{"formula": "Si5 Sn7", "sg": "P3m1", "case": "-2.4% uniaxial strain along [11-20]", "xc": "BLYP", "remark": "doubtful: the k-mesh, or the interpolation on it, may be too coarse", "density of states within about 0.4 eV of the Fermi energy [states/eV per atom]": 0.189}
{"formula": "Ca1 O4 Zn3", "sg": "Amm2", "case": "+2% biaxial strain in the (010) plane", "xc": "r2SCAN", "computed direct band gap [eV]": 1.494}
{"formula": "Ge2 Sc2 Se5", "sg": "P-3m1", "xc": "LDA (VWN)", "hole effective mass (harmonic mean over directions) [m_e]": 0.816}
{"formula": "InCu7O4", "sg": "P2/m", "case": "at 2 GPa", "xc": "PW91", "atomic volume [A^3/atom]": 14}